clean monoclinic ZrO2(-111) surface, F atom (in F3S; bonded to S, and to Zr of the surface; F-S 1.86 Å, F-surface Zr 2.29 Å) of reacted SF4 (split into F3S (on O and Zr) and F (on Zr)), θ = 0.75 nm⁻²; r2SCAN ΔSCF on r2SCAN+rVV10 geometries (remark: its lab check passed, but had no case like this; other products may be lower); F 1s BE (vs. E_vac of the adsorbate-free surface, one-point calibration to experiment): 690.48 eV
fluorinated m-HfO2(-111) slab with 18.3 F atoms per nm² of surface, surface F atom (bonded to Hf; 0.5 Å below the adsorbate-free surface's top heavy atom) beside intact adsorbed NH3, θ = 0.76 nm⁻²; HSE06 ΔSCF on r2SCAN+rVV10 geometries (remark: its lab check passed, but had no case like this; the surface is metastable, as it has a lower form; a bond of the surface opens); F 1s BE (vs. E_vac of the adsorbate-free surface, one-point calibration to experiment): 691.20 eV
bare β-Si3N4(0001), F atom (bonded to Si of the surface; F-surface Si 1.57 Å) of reacted MoF6 (split into F3Mo (on N) and 3 × F (on Si)), coverage 0.67 per nm²; r2SCAN ΔSCF on r2SCAN+rVV10 geometries (remark: its lab check passed, but had no case like this; the surface is metastable, as it has a lower form; other products may be lower); F 1s BE (vs. E_vac of the adsorbate-free surface, one-point calibration to experiment): 691.65 eV
bare α-Al2O3 (0001) substrate, F atom (bonded to Si) of intact adsorbed SiF2, θ = 0.73 nm⁻²; r2SCAN ΔSCF on r2SCAN+rVV10 geometries (remark: its lab check passed, but had no case like this; partly dissociated, with a bond stretched by over 18%; at best metastable, as a reacted form is lower); F 1s BE (vs. E_vac of the adsorbate-free surface, one-point calibration to experiment): 690.87 eV